CH2C(C)C(C)CH2 adsorbed on the Ru (10-15) facet / RPBE//rev-vdW-DF2 (remark: the same calculation in rev-vdW-DF2 missed its lab check) / E_f (vs. CH4(g), H2(g)): 7.07 eV